| Compound | Case | Functional | Remark | Result |
|---|---|---|---|---|
| polar orthorhombic (Pca21) Hf0.25Zr0.75O2 with Ca on 6.25% of the cation sites and compensating vacancies on 3.12% of the O sites | at zero stress, single quasirandom Zr23Hf7Ca2O62 supercell without domain walls, tensor axes: 1 long axis, 3 along P (P = 0 in fluorite) | GGA-PBEsol | not checked against measurements | d33 -1.8 pm/V; d31 -0.5 pm/V; d32 -3.6 pm/V; d15 -2.2 pm/V; d24 8.5 pm/V; substrate-clamped piezoelectric response d33,f along c -3.24 pm/V |
| (Zn, Ge)-codoped w-GaN with Zn on 25% and Ge on 25% of cation sites | unstressed single-domain crystal, disorder represented by a single Ga24Zn12Ge12N48 quasirandom cell | r²SCAN | the same calculation in r2SCAN+rVV10 missed its lab check | d33 2.3 pm/V; d31 -1.2 pm/V; d15 -2.9 pm/V; substrate-clamped piezoelectric response d33,f along c 1.69 pm/V |
| polar orthorhombic (Pca21) Hf0.5Zr0.5O2 with Pr on 6.25% of the cation sites and compensating vacancies on 1.56% of the O sites | stress-free, one quasi-random Hf15Zr15Pr2O63 cell, single domain, axis 1 the long one and 3 along the polarization as counted from fluorite | r2SCAN+rVV10 | not checked against measurements | d33 -2.8 pm/V; d31 -2.2 pm/V; d32 -3.0 pm/V; d15 -3.2 pm/V; d24 7.4 pm/V; substrate-clamped piezoelectric response d33,f along c -4.53 pm/V |
| polar orthorhombic (Pca21) Hf0.5Zr0.5O2 with Pr on 12.5% of the cation sites and compensating vacancies on 3.12% of the O sites | at zero stress, single quasirandom Hf14Zr14Pr4O62 supercell without domain walls, tensor axes: 1 long axis, 3 along P (P = 0 in fluorite) | r²SCAN | not checked against measurements | d33 -1.3 pm/V; d31 -0.8 pm/V; d32 -2.6 pm/V; d15 0.9 pm/V; d24 9.2 pm/V; substrate-clamped piezoelectric response d33,f along c -2.48 pm/V |
| wurtzite GaN with Ca on 4.17% of the cation sites and Sn on 4.17% of the cation sites | stress-free, one quasi-random Ga44Ca2Sn2N48 cell, single domain | r²SCAN | the same calculation in r2SCAN+rVV10 missed its lab check | d33 3.2 pm/V; d31 -1.6 pm/V; d15 -3.4 pm/V; substrate-clamped piezoelectric response d33,f along c 2.30 pm/V |
| polar orthorhombic (Pca21) ZrO2 with 12.5% Ce on the cation sites, the dopants filling adjacent cation planes in turn, normal to the a axis | no applied stress, Zr28Ce4O64 model cell, single-domain crystal, axis convention: 1 the longest axis, 3 parallel to P on the fluorite-referenced branch | LDA | not checked against measurements | d33 -5.9 pm/V; d31 0.4 pm/V; d32 -3.6 pm/V; d15 -1.4 pm/V; d24 9.6 pm/V; substrate-clamped piezoelectric response d33,f along c -7.03 pm/V |
| polar orthorhombic (Pca21) Hf0.75Zr0.25O2 with Mg on 3.12% of the cation sites and compensating vacancies on 1.56% of the O sites | at zero stress, single quasirandom Hf23Zr8MgO63 supercell without domain walls, tensor axes: 1 long axis, 3 along P (P = 0 in fluorite) | LDA | not checked against measurements | d33 -2.4 pm/V; d31 -0.9 pm/V; d32 -2.3 pm/V; d15 -1.6 pm/V; d24 8.2 pm/V; substrate-clamped piezoelectric response d33,f along c -3.53 pm/V |
| polar orthorhombic (Pca21) HfO2 with La on 6.25% of the cation sites and V on 6.25% of the cation sites | stress-free, one quasi-random Hf28La2V2O64 cell, single domain, axis 1 the long one and 3 along the polarization as counted from fluorite | LDA | not checked against measurements; uncertain, as one strain is very soft; functionals disagree widely | d33 -4.2 pm/V |